Simulation summary

formula & space group & system & functional & nearest-neighbour C–Al distance, charge state -1 [angstrom] & off-center displacement of C (charge state -1) [angstrom] \\
\hline
Al8SbAs7 & F-43m & C on As's site, an ordered alloy, on the 24g site with 4 Al neighbours at a mean 2.47 Å & DD-RSH-CAM & 2.02 & 0.00 \\